DFT results

Formula  Space group  System  Method  Remark  Vacuum work function [eV]
Rb2NaMnH6 (11-20)  P-3m1  8.9 Å film  rev-vdW-DF2  -  2.35
Pd2Sn3 (0001)  P63/mmc  6.5 Å film  LDA  doubtful  4.09
TiV (001)  P4/nmm  6.4 Å film  HISS  -  3.23
Mg5Y  -  slab cut parallel to the (101) plane, about 13 Å thick ({301} on the underlying tetragonal axes), with Cd for the outermost Mg  GGA-PBEsol  -  3.82